BEEF-vdW run on Pd8In2Bi (Cmmm) finished: density of states within about 0.4 eV of the Fermi energy = 0.419 states/eV per atom
vdW-DF run on tetragonal copper monoxide (CuO) (P4₂/mmc), Sn_Cu center, substituted fraction x = 1/16 finished: density of states within about 0.4 eV of the Fermi energy = 0.572 states/eV per atom
LDA run on orthorhombic Ti₄N₃ (titanium nitride) (Cmmm), neutral Vac_Ti center (4-fold site), supercell of 28 atoms finished: density of states within about 0.4 eV of the Fermi energy = 0.428 states/eV per atom
rev-vdW-DF2 run on Sc4Ge3 (I-43d), Sn substituting for Ge, 8.33% Sn finished: density of states within about 0.4 eV of the Fermi energy = 0.550 states/eV per atom
r2SCAN run on monoclinic Ba₂Bi₅As (barium bismuth arsenide) (Cm) finished: density of states within about 0.4 eV of the Fermi energy = 0.250 states/eV per atom, BaAs₃–BaBi₃ mixing energy (C2/m endmembers as reference) = 33.67 meV/atom
SCAN+rVV10 run on rhombohedral intermetallic Sr₂Au₆Ga₃ (R3̄c), Al_Ga center, substituted fraction x = 1/12 finished: density of states within about 0.4 eV of the Fermi energy = 0.319 states/eV per atom
OFR2 run on V3Te2 (I4/mmm), Se substituting for Te, 1 in 10 finished: density of states within about 0.4 eV of the Fermi energy = 0.717 states/eV per atom
vdW-DF3-opt2 run on BaAg3Te3 (R-3) finished: density of states within about 0.4 eV of the Fermi energy = 0.599 states/eV per atom
optB88-vdW run on Hf2ZrN2 (R3m), neutral Hf vacancy (site 2 of 2), 35-atom cell (remark: doubtful: the average over energy may be far from the value at the Fermi level itself, and can even change the other way) finished: density of states within about 0.4 eV of the Fermi energy = 0.533 states/eV per atom
mBEEF run on monoclinic intermetallic Ag₂Zn₃Al₂ (C2/m), Ga_Al center, substituted fraction x = 1/8 finished: density of states within about 0.4 eV of the Fermi energy = 0.301 states/eV per atom
HSE12s run on tetragonal Co₄PdSe₈ (cobalt palladium selenide) (I4̄m2) finished: density of states within about 0.4 eV of the Fermi energy = 0.330 states/eV per atom
r²SCAN+SOC run on trigonal tantalum digermanide (TaGe₂) (P3₂12), Bi_Ge center, substituted fraction x = 1/18 finished: density of states within about 0.4 eV of the Fermi energy = 0.301 states/eV per atom